DFT results

When Cs2TeBr4I2 (I4/mmm) is calculated with PET-OMat-S (machine-learned potential) (remark: without LO-TO splitting), the highest phonon wavenumber at q = 0 (without LO–TO splitting) is 179 cm^-1.
We ran GFN1-xTB (tight binding) on AgCu8 (I4/mmm) and found that its V/N is 14.5 Å3/atom.
When BaB2SiSe6 (P1) is calculated with optB86b-vdW (remark: doubtful: it includes the strain energy of another functional's geometry), the ΔE_f is -0.66 eV/atom.
When InGa2BSb4 (Pm) ((001) plane strained biaxially by +3%, remaining dimensions unchanged) is calculated with MACE-MPA-0 (machine-learned potential), the energy relative to the unstrained structure is 16.46 meV atom⁻¹ and the ⟨σ_∥⟩ (tension positive) is 2.937 GPa.
When Hf3ZrS2Se4Te2 (Cm) is calculated with rVV10, the Hill shear modulus is 19.87 GPa, the VRH-averaged elastic modulus E is 49.06 GPa, the highest Γ-point phonon frequency of the simulation cell is 276.5 cm^-1, the mixing enthalpy with respect to Pm Zr2SSe2Te and Pm Hf2SSe2Te is 1.110 meV atom⁻¹ and the Poisson's ratio (Voigt–Reuss–Hill average) is 0.235.
We ran HSE12 on B31 nickel monosilicide (-2% uniaxial strain parallel to [100]) and found that its average DOS within approximately ±0.2 eV of the Fermi level is 0.176 states/eV per atom, its energy relative to the unstrained structure is 2.297 meV atom⁻¹ and its uniaxial stress σ (positive in tension) is -2.743 GPa.
We ran SCAN+rVV10 on CsKAg2ZrS4 (P2) and found that its V/N is 27.4 Å3/atom.
We ran r2SCAN50+SOC on MgSc2SiO6 (R-3) and found that its calculated E_g is 10.17 eV.
We ran PET-MAD-S 1.6 (machine-learned potential) on K2LiYI6 (R3) and found that its elastic modulus C44 is 4.64 GPa, its Poisson's ratio (Voigt–Reuss–Hill average) is 0.379, its polycrystalline longitudinal sound velocity is 2.216 km/s, its aggregate shear-wave velocity V_S is 0.977 km/s and its Debye temperature Θ_D from the average sound velocity is 95.38 K.
When CaPdAu4 (Amm2) is calculated with BEEF-vdW, the calculated E_g is 0.00 eV.
When Nb2SnS2Se4 (P3m1) is calculated with HISS, the calculated E_g is 0.00 eV.
When NaBa4CuC2O10 (I-42m) is calculated with r2SCAN, the total (electronic + ionic) dielectric constant is 12.6.
We ran PBEsol on Nb6WPt (I4/mmm) and found that its lowest optical-branch frequency at the BZ center (negative for an imaginary mode) is 105.0 cm^-1.
We ran rVV10 on SiC2O4 (C2/c) and found that its bulk modulus K is 16 GPa.
When ScHfRh2 (Fm-3m) is calculated with HSE06, the average DOS within approximately ±0.2 eV of the Fermi level is 0.648 states/eV per atom and the average Fermi velocity is 5.348 10⁵ m/s.
When WMoRuNi (Pmm2) is calculated with r2SCAN, the calculated E_g is 0.00 eV.
We ran HSE06 on TaVRu2 (P4/mmm) (in the ZrVRu2 lattice) (remark: without LO-TO splitting) and found that its highest phonon wavenumber at q = 0 (without LO–TO splitting) is 227 cm^-1.
When BaAl2Si2 (P-3m1) is calculated with HSE06 (remark: doubtful: it includes the strain energy of another functional's geometry), the ΔE_f is -0.32 eV/atom.
We ran PBEsol on NaAu3HfTe4 (P-43m) and found that its electron effective mass is 0.12 m_0.
We ran r2SCAN+D3(BJ) on LaH2I (P-3m1) (remark: doubtful: two programs disagree under rVV10) and found that its hole effective mass m_h* harmonically averaged over directions is 1.478 m_0.
When Sc4S (R-3m) is calculated with LDA, the average DOS within approximately ±0.2 eV of the Fermi level is 1.421 states/eV per atom.
We ran PBEsol+D3(BJ) on Ga4TeS3 (P3m1) and found that its elastic modulus C44 is 14.73 GPa and its Poisson's ratio (Voigt–Reuss–Hill average) is 0.250.
When B5P3AsSb (R3m) is calculated with MACE-MPA-0 (machine-learned potential), the lowest optical-branch frequency at the BZ center (negative for an imaginary mode) is 75.78 cm^-1.
When Al2S2Se (I41md) is calculated with PBEsol, the average high-frequency dielectric constant is 4.910, the direction-averaged n(0) is 2.216 and the birefringence n_∥ − n_⊥ relative to the optic axis is -0.057.